## InAl₃As₂P₂ [Pmm2, orthorhombic]
PBEsol results
incompressibility: 74 GPa